Within LDA, Ga7P6As (Imm2) (+1% strain applied along the [100] axis) is found to have a mh* (harmonic average over directions) of 0.170 mₑ.

Within PBE+rVV10L, CuZn2GaS4 (I-42m) (+2% [001] uniaxial strain, lateral dimensions fixed) is found to have a mh* (harmonic average over directions) of 0.430 mₑ.

In2GaAlO6 (R3) was studied in revPBE, where its mh* (harmonic average over directions) equals 1.727 mₑ.

Within AM05, LaLuTaNbO8 (P2) (biaxially strained by +1% in the (010) plane) is found to have a mh* (harmonic average over directions) of 1.911 mₑ.

ordered Ba0.5Ca0.5H2 (Pmn21) was studied in PBEsol, where its mh* (harmonic average over directions) equals 1.075 mₑ, its G_Hill equals 19.21 GPa, its VRH Young's modulus equals 49.07 GPa, its Voigt-Reuss-Hill Poisson ratio ν_VRH equals 0.277 and its longitudinal acoustic velocity (polycrystalline average) equals 4.239 km/s.

Within GLLB-SC, LiBeAs (P4/nmm) (-2% uniaxial strain along [100]) is found to have a mh* (harmonic average over directions) of 0.314 mₑ.

Within PBE, BaSrTi2O6 (R3m) is found to have a mh* (harmonic average over directions) of 1.400 mₑ.

Within PBE+D3(BJ), ZrPtS4 (P2/m) (-4.5% uniaxial strain along [010]) (remark: doubtful) is found to have a mh* (harmonic average over directions) of 0.884 mₑ.

B1 BaSe (under 1 GPa) was studied in PBEsol, where its mh* (harmonic average over directions) equals 0.453 mₑ and its melting point equals 2289 K. In the lab, BaSe (Fm-3m) at ambient pressure shows a melting point of 2053 K (phase diagram).

Within r2SCAN, Ba2ZrTiO6 (Pmm2) (remark: doubtful) is found to have a mh* (harmonic average over directions) of 1.334 mₑ.

Within GLLB-SC, rhombohedral Al4C3 (R-3m) (biaxially strained by +0.8% in the (0001) plane) is found to have a mh* (harmonic average over directions) of 0.727 mₑ.

Within PBE, ordered Ga0.5Al0.5N (P3m1) (biaxially strained by -1% in the (0001) plane) is found to have a mh* (harmonic average over directions) of 0.694 mₑ, a ΔE vs. the undeformed cell of 3.137 meV per atom and an average of the two in-plane principal stresses (tension taken as positive) of -4.426 GPa.

A freestanding sheet of SrBiS2F was studied in LAK, where its mh* (harmonic average over directions) equals 0.138 mₑ.

Pb2HfSnO6 (P4/mmm) was studied in PBE (remark: doubtful), where its mh* (harmonic average over directions) equals 0.490 mₑ.

Ga2O3 (Pna21) (cell parameters taken from Al2O3) was studied in r2SCAN (remark: doubtful), where its mh* (harmonic average over directions) equals 1.968 mₑ.

Within LDA, Zr2GeSiO8 (I-4) (remark: doubtful) is found to have a mh* (harmonic average over directions) of 1.469 mₑ.

ordered AlP0.8As0.2 (I-4) (biaxially strained by -2% in the (001) plane) was studied in r2SCAN, where its mh* (harmonic average over directions) equals 0.350 mₑ, its ΔE vs. the undeformed cell equals 7.501 meV per atom and its average of the two in-plane principal stresses (tension taken as positive) equals -2.862 GPa.

Within PBE, CdSc2Te4 (I-4) (-4.5% strain applied along the [001] axis) is found to have a mh* (harmonic average over directions) of 1.792 mₑ, a ΔE vs. the undeformed cell of 2.591 meV per atom and a uniaxial stress σ (positive in tension) of -0.425 GPa.

LiLaSb2O7 (I-4m2) was studied in SCAN (remark: doubtful), where its mh* (harmonic average over directions) equals 4.991 mₑ.

Within PBEsol+D3(BJ), MgZnSe2 (P3m1) is found to have a mh* (harmonic average over directions) of 0.362 mₑ, a G_Hill of 17.24 GPa, a VRH Young's modulus of 46.83 GPa, an elastic constant C11 of 77.79 GPa and an elastic constant C12 of 45.47 GPa.

Within PBEsol, Zr3Si3N8 (C2) (remark: doubtful) is found to have a mh* (harmonic average over directions) of 1.440 mₑ.

Be3ZnO3Se (Pm) (+1.5% strain applied along the [100] axis) was studied in PBEsol (remark: doubtful: the gap is so narrow that the bands may be inverted), where its mh* (harmonic average over directions) equals 0.408 mₑ.

Ga2Al2SbAs3 (Cm) was studied in PBE, where its mh* (harmonic average over directions) equals 0.097 mₑ.

Within GFN1-xTB (tight binding), a sheet of WMo3S8 (+1.5% uniaxial strain along a shortest lattice vector) is found to have a mh* (harmonic average over directions) of 1.115 mₑ, a ΔE vs. the undeformed cell of 1.810 meV per atom and an in-plane uniaxial stress (+ tensile, − compressive) of 1.232 N/m.